{"compound": "ScSbSe2Te", "space_group": "P1", "system": "Sb-site Pb (Pb_Sb) (next to 6 Se), site fraction 1/6", "method": "rVV10", "ΔE_sub [eV]": -0.17}
{"compound": "LaNi6Cu6", "space_group": "C2/m", "system": "Ni-site Au (Au_Ni) (12-fold site), site fraction 1/12", "method": "HSEsol", "N(E) within ~0.4 eV of EF [states/eV per atom]": 0.382}